* NaFe2AuO4 in P-3m1, temperature: 300, grain: 50: Boltzmann equation in PET-OMat, on a structure that the potential relaxed and DFT didn't ratio of coherences' conductivity κ_C to total lattice thermal conductivity at 300 K (Boltzmann equation, machine-learned force field) 3.00 %, Γ_4ph/Γ_total of heat-carrying modes (300 K, BTE, ML potential) 7.2 %, phonon mean free path at which the normalized cumulative κ_L reaches 0.5 (BTE with an MLFF, T = 300 K) 23.9 nm, a-axis lattice thermal conductivity at 300 K (BTE, machine-learned potential) 12.23 W m-1 K-1, lattice contribution to the thermal conductivity along b at 300 K (Boltzmann transport, ML interatomic potential) 12.23 W m-1 K-1, phonon thermal conductivity along the c axis at 300 K from the BTE with an ML potential 4.26 W m-1 K-1
* zinc-blende GeSi in F-43m, carriers: electrons, per-atom: 0.1: r2SCAN superconducting critical temperature T_c with 0.1 added electrons per atom in r2SCAN 0.4 K, anisotropic T_c at a doping of 0.1 electrons per atom (r2SCAN) 0.4 K, λ (r2SCAN, electron doping of 0.1 e/atom) 0.36, r2SCAN logarithmically averaged phonon energy ħω_log with 0.1 added electrons per atom 19.5 meV
* (141)-oriented Ag3SnGe3SiP6 surface in Cm: r2SCAN+rVV10 (remark: may be polar) surface energy per unit area 1.05 J/m^2
* Na3Li3BeO4 in P63mc: r2SCAN E_f -1.84 eV per atom
* ZnSc2Mo3N6 in P3m1, wavelength: 633, thickness: 10: r2SCAN+rVV10, from the optical spectrum plasma frequency of the Drude term 2.77 eV
* HgSnF6 in R-3: HSE06 (remark: or more) smallest HSE06 direct gap between the first and second conduction bands near the band edge 3 eV, minimum vertical separation between the two lowest conduction bands near the CBM (HSE06, up to 5 eV) 5.00 eV
* (0001)-oriented ordered Cs0.5K0.5ZnAs surface in P-3m1: r2SCAN+rVV10 (remark: may be polar) surface energy per unit area 0.90 J/m^2
* ZnAs2Cl2 in R-3m: r2SCAN+D4 volume per atom 23.8 Å³ per atom
* (0001)-oriented KYHf3CN4 surface in R3m: r2SCAN (remark: may be polar) surface energy per unit area 0.79 J/m^2
* KTlIn2Te4 in I422, temperature: 600, bands: hse06, carriers: electrons, doping: 19: strained cells' stresses (r2SCAN+rVV10) longitudinal elastic constant supplied to AMSET 46 GPa
* Sc6ZrN7 in C2/m: phonons alone in r2SCAN, at 300 K electron λ_mfp (300 K, r2SCAN) 19.4 nm
* ThPo2Te3 in Cmcm: r2SCAN+D4 D_calc 7.00 g/cm3, E_compound − E_competing phases 97 meV atom⁻¹, DOS at the Fermi level 0.01 per eV per atom
* Ba3BiN in R-3m, temperature: 600, bands: hse06, carriers: holes, doping: 19: strained cells' levels (r2SCAN, without spin-orbit coupling) deformation potential E_def of the valence band 1.6 eV
* BeAlAsTe in Pmm2: r2SCAN shear modulus G 42 GPa, Young's modulus (Y) 103 GPa
* rhombohedral CuScO2, temperature: 300: r2SCAN largest principal value of the r2SCAN BTE lattice thermal conductivity tensor at 300 K 29.09 W m-1 K-1, r2SCAN-BTE orientationally averaged lattice thermal conductivity at 300 K in the isotopically pure limit 22.70 W m-1 K-1, four-phonon scattering fraction for heat-carrying modes at 300 K from the Boltzmann transport equation with r2SCAN 19.1 %, phonon mean free path at 50% cumulative lattice thermal conductivity at 300 K (BTE, r2SCAN) 79.9 nm, κ_L along a at 300 K (BTE, r2SCAN) 18.89 W m-1 K-1, b-axis lattice thermal conductivity at 300 K from the Boltzmann transport equation with r2SCAN 18.89 W m-1 K-1
* Pb2TiPoO6 in C2/m: HSE06 magnetization M 0.00 μ_B/atom